Relaxed structures from a DFT study of an N vacancy near the interface of Si3N4 on the polar faces of Al0.25Ga0.75N

They can include metastable forms and reference structures, such as a clean host or a free molecule. Learned potentials proposed many of the starting structures, and made any amorphous part.

A periodic cell (Al20Ga55H21N145Si50, charge -2, net moment 1 μB), relaxed in r2SCAN:
291
Lattice="11.4786 0 0 -0.4415 11.4701 0 -0.3003 -0.2072 23.7841" pbc="T T T"
H 7.258 10.35 0.001
N 10.215 1.242 0.471
N 0.061 6.668 0.511
N 9.182 4.468 0.655
N 7.003 2.015 0.766
N 3.851 2.752 0.831
N 0.764 3.558 0.829
N 6.103 5.064 0.768
N 2.137 8.929 0.826
N 10.575 9.715 0.803
N 4.333 11.108 0.772
N 1.652 0.446 0.929
N 3.114 5.833 0.93
N 8.311 7.41 0.889
N 5.25 8.07 0.899
N 7.48 10.455 0.983
Ga 8.752 2.54 1.235
Al 0.42 1.711 1.344
Ga 10.153 7.886 1.312
Al 9.26 11 1.297
Ga 6.559 0.315 1.426
Ga 3.377 0.923 1.423
Ga 5.704 3.219 1.395
Ga 10.959 4.911 1.39
Ga 7.849 5.614 1.443
Al 4.771 6.297 1.448
Ga 1.799 7.075 1.361
Al 0.848 10.217 1.397
Ga 2.589 4.126 1.452
Ga 6.997 8.665 1.527
Ga 3.911 9.36 1.484
N 8.79 2.537 3.243
N 9.23 10.954 3.214
N 0.364 1.769 3.257
N 10.967 4.859 3.304
N 10.104 7.857 3.275
N 0.865 10.089 3.307
N 6.532 0.224 3.366
N 3.497 0.969 3.371
N 5.666 3.337 3.351
N 2.579 4.073 3.397
N 7.824 5.568 3.362
N 4.824 6.344 3.367
N 1.739 7.126 3.36
N 6.947 8.63 3.435
N 3.899 9.335 3.409
Ga 1.688 0.457 3.91
Ga 10.098 1.258 3.927
Ga 7.003 2.03 3.934
Ga 9.204 4.302 3.949
Al 3.041 5.842 3.922
Ga 10.547 9.662 3.917
Ga 3.906 2.767 3.98
Ga 0.804 3.531 3.959
Al 6.089 5.07 3.969
Ga -0.034 6.622 3.982
Ga 8.335 7.361 3.972
Al 5.218 8.093 4.006
Al 2.137 8.868 3.985
Ga 7.462 10.449 3.965
Ga 4.348 11.157 4.027
N 2.992 5.843 5.845
N 1.691 0.455 5.882
N 10.093 1.221 5.88
N 6.98 1.953 5.902
N 3.891 2.747 5.922
N 0.771 3.54 5.915
N 9.247 4.297 5.9
N 6.1 5.04 5.853
N -0.034 6.555 5.936
N 8.327 7.359 5.91
N 5.185 8.13 5.886
N 2.159 8.849 5.887
N 10.53 9.647 5.87
N 7.416 10.454 5.917
N 4.365 11.125 5.979
Al 6.542 0.207 6.533
Ga 8.759 2.488 6.509
Ga 5.664 3.253 6.533
Ga 2.564 4.045 6.518
Al 10.977 4.796 6.517
Ga 7.868 5.553 6.494
Ga 4.769 6.317 6.511
Al 1.714 7.093 6.488
Ga 10.107 7.871 6.53
Ga 6.971 8.643 6.507
Al 3.884 9.363 6.519
Ga 0.821 10.14 6.545
Ga 9.206 10.911 6.541
Ga 3.447 0.959 6.558
Ga 0.376 1.729 6.551
N 6.523 0.196 8.434
N 8.747 2.47 8.45
N 10.98 4.768 8.412
N 7.81 5.528 8.43
N 1.714 7.082 8.379
N 3.902 9.313 8.408
N 3.407 0.982 8.52
N 0.403 1.675 8.519
N 5.616 3.263 8.491
N 2.602 3.985 8.478
N 4.814 6.298 8.47
N 10.091 7.893 8.473
N 6.928 8.609 8.451
N 0.825 10.17 8.516
N 9.197 10.891 8.49
Ga 9.184 4.277 9.018
Al 6.089 5.01 9.047
Ga -0.055 6.581 9.018
Ga 8.299 7.336 9.008
Al 5.201 8.074 9.024
Ga 10.077 1.201 9.127
Ga 6.971 1.975 9.096
Al 3.885 2.732 9.104
Ga 0.831 3.485 9.122
Ga 3.007 5.793 9.081
Ga 2.132 8.846 9.117
Ga 7.418 10.393 9.102
Ga 4.297 11.118 9.067
Al 1.7 0.428 9.161
Ga 10.537 9.677 9.21
N 9.172 4.252 10.937
N 6.101 4.967 10.938
N -0.037 6.598 10.94
N 8.318 7.333 10.917
N 5.172 8.059 10.907
N 3.886 2.727 11.003
N 2.945 5.806 11.026
N 4.24 11.023 11.001
N 1.658 0.406 11.071
N 10.062 1.242 11.063
N 7.024 1.948 11.067
N 0.808 3.446 11.116
N 2.146 8.787 11.093
N 7.409 10.38 11.056
N 10.521 9.719 11.227
Ga 10.947 4.806 11.491
Ga 4.76 6.243 11.545
Ga 6.955 8.565 11.537
Ga 6.444 0.137 11.608
Al 8.783 2.513 11.595
Ga 5.652 3.19 11.632
Ga 7.846 5.559 11.561
Ga 10.074 7.865 11.588
Al 3.898 9.248 11.601
Ga 3.434 0.927 11.714
Al 0.339 1.657 11.655
Al 1.652 7.037 11.656
Ga 2.583 4.018 11.775
Ga 0.886 10.091 11.89
Ga 9.095 10.996 11.886
H 0.301 1.44 13.238
H 3.531 1.044 13.282
N 6.031 -0.011 13.432
N 8.991 2.849 13.395
N 10.783 5.095 13.405
N 4.954 6.087 13.447
N 6.93 8.202 13.407
N 8.049 5.661 13.476
N 1.38 7.095 13.518
N 9.958 7.714 13.48
N 3.99 8.688 13.553
N 5.557 3.113 13.736
N 2.922 4.231 13.653
N 8.979 -0.041 13.76
H -0.039 4.421 13.838
H 6.528 3.378 13.948
Si 9.142 4.467 13.928
Si 8.336 7.314 13.95
N 1.402 9.768 13.915
Si -0.226 6.718 14.039
Si 5.433 7.598 14.029
H 4.205 9.618 13.953
Si 4.522 4.624 14.196
Si 2.311 8.31 14.323
H 0.45 2.52 14.365
Si 6.97 11.156 14.431
Si 5.652 1.32 14.489
Si 8.901 1.573 14.549
N 0.534 3.31 15.02
Si 2.145 3.844 15.118
N 7.28 1.345 15.154
Si 0.764 10.474 15.281
H 9.696 10.469 15.257
N 1.445 0.637 15.603
N 9.195 4.23 15.597
N 8.379 7.744 15.64
N 3.326 2.679 15.703
N 5.645 7.65 15.741
N 4.657 0.456 15.788
N 10.113 1.712 15.828
N -0.411 6.576 15.755
N 6.568 10.15 15.752
N 4.683 4.803 15.923
N 10.503 10.534 15.884
Si 10.596 3.347 16.05
N 2.776 8.022 15.999
Si 3.004 1.123 16.198
H 9.04 5.026 16.198
N 1.946 5.205 16.245
Si 7.016 8.569 16.258
Si -0.133 0.722 16.503
Si 9.825 7.51 16.531
Si 4.329 7.939 16.723
Si 4.514 3.315 16.81
N 1.07 9.742 16.833
Si 5.274 10.857 16.766
H 6.45 2.088 16.903
Si 3.44 5.378 17.043
Si 0.48 5.688 16.969
Si -0.561 9.398 17.284
N 4.192 9.586 17.372
N 11.045 4.177 17.471
Si 2.462 9.13 17.5
N 5.709 2.382 17.551
H 6.812 6.133 17.698
N 2.67 1.3 17.866
N 9.417 6.525 17.881
N 4.041 6.709 17.929
N 6.861 0.127 18.008
N 3.507 3.995 18.044
N 7.131 8.808 17.973
N 0.035 0.698 18.144
H 1.847 0.748 18.149
N 0.609 6.874 18.325
Si 7.96 6.098 18.619
Si 7.438 10.411 18.706
Si 2.689 2.731 18.804
Si 10.046 3.955 18.913
Si 5.956 1.32 18.978
Si 10.59 6.637 19.145
N 9.562 2.32 19.151
N 8.365 4.55 19.199
Si 10.383 0.836 19.349
N 2.094 8.896 19.259
N 9.037 10.771 19.324
H 8.617 2.317 19.516
Si 6.541 8.192 19.546
Si 10.351 9.54 19.539
Si 4.276 6.339 19.648
N 5.03 -0.001 19.824
N 1.321 3.069 19.832
Si 1.591 7.311 19.792
N 10.969 5.101 19.865
N 3.838 2.361 20.002
N 5.428 4.979 20.011
N 2.556 5.901 20.082
N 7.562 6.957 20.085
N 9.964 7.944 20.051
N 4.927 7.982 20.085
N 6.443 2.568 20.187
N 6.693 9.812 20.151
Si 7.104 4.176 20.275
N 2.195 0.367 20.422
Si 1.132 4.697 20.445
Si 1.771 10.124 20.533
Si 4.923 3.431 20.606
Si 3.822 0.803 20.661
Si 4.841 9.805 20.654
N 0.054 9.937 20.784
Si 1.153 1.636 20.923
N 11.018 0.984 21.08
Si 8.787 7.504 21.256
H -0.275 10.771 21.279
N 0.726 7.398 21.401
H 0.239 8.304 21.407
N 3.215 9.918 21.559
Si 7.327 10.174 21.747
N 8.395 0.373 21.989
N 7.359 4.411 22.018
N 8.299 8.849 22.147
N 0.784 4.87 22.156
N 9.58 6.117 22.162
H 7.583 0.903 22.325
N 4.134 0.997 22.341
N 4.541 3.7 22.265
N 5.602 10.209 22.253
Si 9.841 1.321 22.401
N 1.707 2.354 22.401
N 10.122 3.11 22.378
H 5.471 6.196 22.403
Si -0.14 6.289 22.476
Si 8.975 4.488 22.665
Si 5.781 4.807 22.803
Si 4.115 10.88 22.814
Si 3.453 2.461 22.894
Si 0.393 3.399 22.889
H 1.913 8.701 23.589
H 10.219 9.484 23.562
H 7.958 7.34 23.659
H 4.974 7.911 23.662

A periodic cell (Al20Ga55H21N145Si50, charge +1), relaxed in r2SCAN:
291
Lattice="11.4786 0 0 -0.4415 11.4701 0 -0.3003 -0.2072 23.7841" pbc="T T T"
H 7.256 10.353 0.006
N 10.211 1.235 0.476
N 0.059 6.653 0.529
N 9.191 4.453 0.669
N 7.007 2.007 0.773
N 3.855 2.74 0.835
N 0.768 3.546 0.836
N 6.105 5.052 0.769
N 2.142 8.922 0.833
N 10.578 9.707 0.81
N 4.339 11.105 0.786
N 1.653 0.441 0.925
N 3.114 5.826 0.928
N 8.317 7.399 0.898
N 5.255 8.064 0.902
N 7.484 10.447 0.987
Ga 8.75 2.535 1.246
Ga 10.154 7.884 1.322
Al 9.262 10.988 1.306
Ga 6.565 0.307 1.437
Ga 3.375 0.915 1.433
Al 0.425 1.702 1.355
Ga 5.707 3.211 1.402
Ga 10.968 4.897 1.399
Ga 7.848 5.603 1.447
Al 4.772 6.292 1.448
Ga 1.807 7.071 1.369
Al 0.853 10.212 1.402
Ga 2.597 4.121 1.457
Ga 6.999 8.658 1.53
Ga 3.916 9.353 1.492
N 8.797 2.535 3.246
N 9.232 10.954 3.221
N 0.366 1.77 3.264
N 10.971 4.862 3.308
N 10.107 7.858 3.281
N 0.867 10.094 3.312
N 6.537 0.225 3.373
N 3.497 0.969 3.377
N 5.67 3.336 3.354
N 2.582 4.073 3.4
N 7.831 5.566 3.365
N 4.828 6.345 3.367
N 1.74 7.128 3.362
N 6.954 8.63 3.438
N 3.902 9.337 3.414
Ga 1.69 0.459 3.917
Ga 10.103 1.256 3.933
Ga 7.005 2.03 3.934
Ga 9.208 4.304 3.949
Al 3.045 5.845 3.922
Ga 10.552 9.666 3.92
Ga 3.908 2.767 3.982
Ga 0.81 3.532 3.961
Al 6.091 5.072 3.97
Ga -0.028 6.626 3.985
Ga 8.337 7.361 3.973
Al 5.221 8.095 4.006
Al 2.14 8.873 3.988
Ga 7.463 10.449 3.966
Ga 4.35 11.159 4.03
N 2.992 5.854 5.844
N 1.689 0.467 5.887
N 10.094 1.234 5.884
N 6.986 1.964 5.899
N 3.892 2.756 5.922
N 0.771 3.551 5.915
N 9.249 4.305 5.899
N 6.102 5.05 5.854
N -0.035 6.568 5.937
N 8.33 7.369 5.909
N 5.187 8.141 5.886
N 2.158 8.862 5.89
N 10.531 9.661 5.871
N 7.42 10.464 5.916
N 4.366 11.138 5.98
Al 6.544 0.219 6.528
Ga 8.76 2.499 6.508
Ga 5.665 3.261 6.524
Ga 2.567 4.058 6.511
Al 10.979 4.809 6.514
Ga 7.869 5.563 6.488
Ga 4.768 6.33 6.504
Al 1.716 7.107 6.486
Ga 10.109 7.886 6.523
Ga 6.97 8.655 6.499
Al 3.885 9.375 6.517
Ga 0.824 10.152 6.544
Ga 9.208 10.924 6.539
Ga 3.448 0.969 6.557
Ga 0.378 1.742 6.553
N 6.526 0.214 8.432
N 8.748 2.487 8.45
N 10.981 4.791 8.414
N 7.814 5.547 8.428
N 1.715 7.104 8.379
N 6.927 8.63 8.444
N 3.902 9.333 8.409
N 3.406 0.998 8.52
N 0.402 1.696 8.525
N 5.619 3.273 8.482
N 2.604 4.006 8.472
N 4.812 6.317 8.462
N 10.093 7.917 8.467
N 0.826 10.192 8.521
N 9.201 10.917 8.491
Ga 9.186 4.292 9.004
Al 6.082 5.025 9.021
Ga -0.052 6.609 9.007
Ga 8.299 7.364 8.988
Al 5.2 8.092 9.015
Ga 10.076 1.227 9.129
Ga 6.971 1.991 9.09
Al 3.885 2.749 9.09
Ga 0.837 3.509 9.108
Ga 3.007 5.814 9.073
Ga 2.134 8.868 9.11
Ga 7.421 10.414 9.089
Ga 4.299 11.136 9.06
Al 1.702 0.45 9.164
Ga 10.538 9.701 9.196
N 9.175 4.274 10.936
N 6.084 4.983 10.912
N -0.036 6.639 10.937
N 8.314 7.372 10.901
N 5.169 8.081 10.905
N 3.879 2.748 10.991
N 2.943 5.836 11.024
N 7.419 10.408 11.046
N 4.244 11.047 11
N 1.659 0.442 11.094
N 10.059 1.284 11.078
N 7.024 1.967 11.072
N 0.811 3.486 11.107
N 2.143 8.818 11.097
N 10.521 9.75 11.222
Ga 10.956 4.847 11.446
Ga 7.825 5.589 11.476
Ga 4.76 6.263 11.537
Ga 6.945 8.6 11.516
Ga 6.449 0.149 11.601
Al 8.768 2.546 11.596
Ga 5.644 3.207 11.609
Ga 10.07 7.897 11.569
Al 3.897 9.272 11.597
Ga 3.45 0.955 11.706
Al 0.34 1.706 11.65
Al 1.657 7.069 11.655
Ga 2.59 4.047 11.758
Ga 0.883 10.119 11.868
Ga 9.1 11.028 11.868
H 0.266 1.564 13.242
H 3.636 1.079 13.286
N 6.053 -0.054 13.431
N 8.931 2.929 13.442
N 10.775 5.162 13.383
N 8.019 5.704 13.383
N 4.973 6.095 13.443
N 6.913 8.263 13.402
N 1.382 7.131 13.533
N 9.935 7.759 13.476
N 2.944 4.248 13.641
N 3.983 8.7 13.565
N 5.554 3.099 13.711
N 8.989 0.01 13.759
H -0.031 4.498 13.796
Si 9.144 4.564 13.811
H 6.534 3.336 13.908
Si 8.298 7.347 13.874
N 1.409 9.788 13.943
Si -0.223 6.798 14.031
Si 5.421 7.615 14.023
H 4.215 9.633 13.953
Si 4.552 4.622 14.184
H 0.412 2.639 14.297
Si 2.322 8.341 14.346
Si 6.986 11.134 14.436
Si 5.611 1.283 14.451
Si 8.846 1.601 14.523
N 0.528 3.402 14.989
Si 2.169 3.884 15.099
N 7.248 1.344 15.155
Si 0.781 10.501 15.292
H 9.713 10.248 15.41
N 1.377 0.711 15.515
N 9.223 4.642 15.608
N 8.322 7.517 15.62
N 3.302 2.679 15.698
N 5.622 7.646 15.736
N 4.636 0.42 15.776
N 10.038 1.883 15.836
N -0.396 6.577 15.764
N 6.637 10.11 15.767
N 4.731 4.761 15.922
N 10.537 10.54 15.929
Si 10.638 3.489 16.028
H 8.356 4.229 15.97
N 2.75 8.077 16.043
Si 2.971 1.12 16.159
N 2.01 5.245 16.233
Si -0.19 0.826 16.341
Si 9.458 6.443 16.263
Si 7.034 8.489 16.273
Si 4.329 7.934 16.742
Si 4.517 3.271 16.808
Si 5.298 10.824 16.763
H 6.416 2.003 16.885
N 1.209 9.983 16.92
Si 3.503 5.359 17.046
Si 0.582 5.768 16.977
N 4.244 9.564 17.417
N 11.084 4.234 17.467
Si 2.509 9.165 17.538
N 5.706 2.33 17.55
Si -0.32 10.195 17.66
N 2.64 1.328 17.823
H 6.808 6.055 17.752
N 9.374 6.475 17.923
N 4.068 6.691 17.939
N 6.88 0.096 18.014
N -0.084 0.458 18.037
N 3.516 3.973 18.037
N 7.138 8.748 17.987
H 2.186 0.573 18.312
N 0.643 6.877 18.339
Si 7.929 6.027 18.71
Si 7.421 10.353 18.715
Si 2.676 2.733 18.801
Si 10.092 3.952 18.935
Si 5.947 1.268 18.985
N 9.638 2.289 19.047
H 8.626 2.269 19.053
Si 10.613 6.626 19.106
N 8.373 4.468 19.225
N 2.082 8.898 19.29
Si 10.351 0.786 19.39
N 9.016 10.727 19.389
Si 6.532 8.15 19.569
Si 4.288 6.301 19.666
Si 10.297 9.49 19.695
N 5.005 -0.039 19.815
N 1.286 3.048 19.815
Si 1.606 7.294 19.819
N 10.985 5.103 19.871
N 3.799 2.336 20.011
N 5.441 4.933 20.007
N 9.961 7.887 20.045
N 2.564 5.874 20.093
N 7.554 6.919 20.133
N 4.92 7.945 20.111
N 6.416 2.501 20.196
N 6.68 9.774 20.16
Si 7.117 4.074 20.309
N 2.174 0.333 20.393
Si 1.139 4.686 20.46
Si 4.905 3.398 20.604
Si 1.77 10.089 20.591
Si 3.809 0.775 20.666
Si 4.832 9.772 20.672
Si 1.157 1.624 20.93
N 0.037 9.91 20.883
N 11.013 0.974 21.061
Si 8.789 7.459 21.285
N 0.733 7.371 21.419
H -0.269 10.753 21.376
H 0.255 8.278 21.454
N 3.211 9.898 21.593
Si 7.328 10.156 21.754
N 8.392 0.357 21.988
N 7.366 4.352 22.034
N 8.338 8.847 22.125
N 0.787 4.848 22.166
N 9.584 6.088 22.175
H 7.576 0.888 22.317
N 4.12 0.973 22.339
N 4.538 3.678 22.263
N 5.603 10.192 22.258
Si 9.823 1.313 22.418
N 1.704 2.333 22.399
N 10.127 3.088 22.376
H 5.496 6.169 22.391
Si -0.135 6.264 22.5
Si 8.979 4.458 22.682
Si 5.783 4.781 22.807
Si 4.121 10.868 22.835
Si 3.456 2.443 22.902
Si 0.396 3.38 22.901
H 1.923 8.694 23.597
H 10.221 9.473 23.57
H 7.963 7.318 23.669
H 4.976 7.906 23.665

A periodic cell (Al20Ga55H21N145Si50, charge -1), relaxed in r2SCAN:
291
Lattice="11.4786 0 0 -0.4415 11.4701 0 -0.3003 -0.2072 23.7841" pbc="T T T"
H 7.25 10.346 0.014
N 10.21 1.228 0.475
N 0.055 6.643 0.538
N 9.184 4.438 0.665
N 7.005 2.001 0.779
N 3.849 2.74 0.826
N 0.761 3.539 0.835
N 6.105 5.05 0.755
N 2.138 8.917 0.833
N 10.575 9.699 0.811
N 4.33 11.107 0.786
N 1.649 0.435 0.938
N 3.112 5.822 0.937
N 8.314 7.392 0.903
N 5.253 8.062 0.9
N 7.478 10.443 0.995
Ga 8.757 2.522 1.232
Al 0.415 1.696 1.349
Ga 10.151 7.875 1.317
Al 9.259 10.986 1.297
Ga 6.556 0.301 1.433
Ga 3.373 0.917 1.426
Ga 5.703 3.211 1.387
Ga 2.589 4.114 1.449
Ga 10.96 4.89 1.391
Ga 7.847 5.594 1.437
Al 4.774 6.286 1.439
Ga 1.801 7.066 1.366
Al 0.85 10.205 1.402
Ga 6.999 8.652 1.529
Ga 3.913 9.353 1.485
N 8.795 2.528 3.244
N 9.231 10.948 3.219
N 0.362 1.764 3.264
N 5.667 3.333 3.347
N 10.968 4.855 3.304
N 10.106 7.852 3.28
N 0.865 10.086 3.313
N 6.534 0.219 3.373
N 3.495 0.966 3.374
N 2.58 4.067 3.396
N 7.829 5.559 3.36
N 4.829 6.339 3.362
N 1.739 7.122 3.364
N 6.952 8.624 3.439
N 3.901 9.331 3.411
Ga 1.688 0.454 3.913
Ga 10.1 1.25 3.934
Ga 7.003 2.027 3.93
Ga 9.205 4.296 3.946
Al 3.045 5.838 3.919
Ga 10.549 9.659 3.92
Ga 3.907 2.764 3.981
Ga 0.808 3.527 3.96
Al 6.091 5.067 3.967
Ga -0.031 6.619 3.985
Ga 8.335 7.354 3.971
Al 5.22 8.089 4.006
Al 2.139 8.865 3.989
Ga 7.461 10.443 3.965
Ga 4.347 11.155 4.029
N 2.994 5.846 5.843
N 1.689 0.46 5.884
N 10.092 1.227 5.884
N 6.984 1.96 5.897
N 3.892 2.752 5.922
N 0.771 3.545 5.912
N 9.248 4.3 5.895
N 6.103 5.044 5.85
N -0.035 6.56 5.936
N 8.331 7.362 5.906
N 5.187 8.132 5.885
N 2.159 8.854 5.889
N 10.53 9.653 5.871
N 7.419 10.457 5.914
N 4.365 11.13 5.978
Al 6.543 0.213 6.532
Ga 8.758 2.496 6.514
Ga 5.666 3.259 6.534
Ga 2.565 4.05 6.52
Al 10.978 4.801 6.519
Ga 7.869 5.557 6.495
Ga 4.771 6.321 6.514
Al 1.716 7.097 6.49
Ga 10.108 7.877 6.533
Ga 6.972 8.646 6.506
Al 3.887 9.367 6.521
Ga 0.823 10.144 6.548
Ga 9.206 10.916 6.545
Ga 3.448 0.964 6.561
Ga 0.378 1.736 6.556
N 6.526 0.209 8.43
N 10.981 4.781 8.411
N 7.815 5.542 8.427
N 1.716 7.091 8.378
N 6.932 8.62 8.445
N 3.907 9.323 8.407
N 3.409 0.992 8.518
N 0.403 1.69 8.52
N 8.748 2.487 8.451
N 5.62 3.274 8.488
N 2.601 3.997 8.477
N 4.818 6.307 8.468
N 10.094 7.907 8.471
N 0.828 10.181 8.514
N 9.198 10.906 8.49
Ga 9.187 4.295 9.029
Ga -0.053 6.594 9.024
Ga 8.301 7.35 9.013
Al 5.206 8.084 9.027
Ga 10.075 1.219 9.13
Ga 6.971 1.986 9.102
Al 3.887 2.745 9.105
Ga 0.831 3.503 9.131
Al 6.095 5.022 9.052
Ga 3.01 5.804 9.087
Ga 2.137 8.855 9.119
Ga 7.417 10.404 9.103
Ga 4.299 11.128 9.071
Al 1.701 0.44 9.165
Ga 10.54 9.693 9.213
N 9.175 4.285 10.945
N 6.108 4.984 10.943
N -0.036 6.622 10.941
N 8.32 7.36 10.917
N 5.18 8.073 10.909
N 3.886 2.744 11
N 2.95 5.822 11.029
N 4.241 11.037 11.002
N 1.658 0.425 11.075
N 10.057 1.273 11.062
N 7.023 1.965 11.068
N 0.805 3.473 11.123
N 2.153 8.799 11.086
N 7.406 10.398 11.051
N 10.525 9.745 11.221
Ga 10.948 4.84 11.517
Ga 6.443 0.154 11.62
Al 8.776 2.548 11.6
Ga 5.651 3.207 11.639
Ga 7.846 5.593 11.579
Ga 4.766 6.259 11.557
Ga 10.076 7.889 11.594
Ga 6.958 8.584 11.551
Al 3.904 9.259 11.608
Ga 3.437 0.944 11.716
Al 0.337 1.68 11.656
Al 1.655 7.052 11.664
Ga 2.587 4.036 11.783
Ga 0.9 10.101 11.893
Ga 9.086 11.026 11.877
H 0.274 1.471 13.235
H 3.546 1.075 13.283
N 6.008 -0.004 13.44
N 8.95 2.914 13.398
N 10.78 5.159 13.434
N 6.939 8.244 13.425
N 8.056 5.727 13.488
N 4.973 6.098 13.456
N 1.388 7.106 13.524
N 9.967 7.779 13.482
N 4.014 8.687 13.554
N 8.932 0.017 13.724
N 5.552 3.124 13.732
N 2.934 4.247 13.655
H 6.526 3.373 13.949
H -0.036 4.487 13.858
Si 9.135 4.527 13.942
N 1.47 9.772 13.876
Si 8.356 7.378 13.983
Si 5.45 7.611 14.043
H 4.219 9.621 13.952
Si -0.225 6.795 14.077
Si 4.533 4.637 14.204
H 0.447 2.571 14.326
Si 2.341 8.313 14.32
Si 6.949 11.172 14.44
Si 5.619 1.326 14.492
Si 8.854 1.622 14.525
N 0.54 3.34 15.004
H 9.758 10.4 14.975
Si 2.149 3.872 15.118
N 7.251 1.368 15.161
Si 0.783 10.45 15.229
N 1.456 0.639 15.522
N 9.208 4.306 15.612
N 10.546 10.559 15.598
N 3.316 2.69 15.711
N 8.411 7.827 15.667
N 4.636 0.457 15.803
N 10.084 1.782 15.79
N -0.389 6.75 15.806
N 5.646 7.662 15.757
N 6.554 10.17 15.768
N 4.684 4.801 15.935
Si 10.607 3.408 16.031
N 2.776 8.051 16.007
Si 2.974 1.13 16.177
H 9.115 5.135 16.184
N 1.942 5.242 16.235
Si -0.183 0.689 16.263
Si 7.012 8.589 16.276
Si 9.854 7.721 16.628
Si 4.326 7.952 16.744
Si 4.507 3.311 16.824
N 1.055 9.793 16.843
Si 5.258 10.856 16.784
H 6.413 2.059 16.901
Si 3.434 5.384 17.043
Si 0.486 5.769 16.97
N 4.182 9.59 17.406
N 11.07 4.23 17.452
Si 2.429 9.143 17.51
Si -0.576 9.803 17.488
N 5.691 2.358 17.567
H 6.841 6.117 17.687
N 2.562 1.336 17.832
N -0.227 0.219 17.914
N 9.44 6.591 17.902
N 4.032 6.707 17.94
N 6.887 0.116 18.039
N 3.484 3.994 18.045
N 7.098 8.789 17.997
H 1.937 0.634 18.207
H 8.813 2.194 18.44
N 0.63 6.863 18.377
Si 7.989 6.084 18.608
Si 2.659 2.738 18.803
Si 7.422 10.366 18.755
Si 10.089 3.946 18.899
Si 5.964 1.291 18.996
N 9.661 2.261 19.003
N 8.386 4.507 19.156
Si 10.602 6.632 19.172
Si 10.345 0.719 19.302
N 2.077 8.897 19.301
N 8.994 10.69 19.468
Si 6.524 8.145 19.565
Si 4.276 6.305 19.655
Si 10.385 9.483 19.715
N 5.014 -0.024 19.828
N 1.283 3.046 19.826
Si 1.606 7.292 19.824
N 10.966 5.077 19.886
N 3.8 2.35 20.006
N 5.438 4.947 20
N 2.563 5.868 20.104
N 7.568 6.919 20.09
N 4.913 7.941 20.117
N 6.422 2.533 20.193
N 9.99 7.888 20.152
N 6.656 9.766 20.182
Si 7.13 4.112 20.25
N 2.169 0.337 20.39
Si 1.13 4.683 20.457
Si 4.916 3.408 20.593
Si 1.765 10.093 20.595
Si 3.801 0.785 20.65
Si 4.83 9.774 20.676
Si 1.14 1.615 20.916
N 10.996 0.981 21.011
N 0.071 9.889 21.001
Si 8.768 7.45 21.292
N 0.759 7.354 21.453
H 0.294 8.272 21.5
H -0.231 10.72 21.503
N 3.211 9.9 21.596
Si 7.316 10.133 21.763
N 8.384 0.33 22.019
N 7.368 4.367 22.006
N 0.782 4.835 22.172
N 9.577 6.071 22.196
N 8.266 8.795 22.18
N 4.11 0.976 22.334
N 4.536 3.68 22.258
N 5.594 10.192 22.279
H 7.581 0.852 22.389
Si 9.82 1.299 22.366
N 1.689 2.317 22.401
N 10.119 3.074 22.378
H 5.491 6.177 22.39
Si -0.139 6.253 22.495
Si 8.973 4.45 22.669
Si 5.788 4.784 22.781
Si 4.112 10.871 22.825
Si 3.447 2.445 22.886
Si 0.385 3.366 22.894
H 1.914 8.689 23.595
H 10.228 9.463 23.569
H 7.961 7.34 23.674
H 4.98 7.911 23.663
